Simulation summary

Calculations on an orthorhombic SrBiAs(001) slab (Cmcm) (slab thickness = 4.3 Å) with r2SCAN yield a work function Φ of 4.0 eV.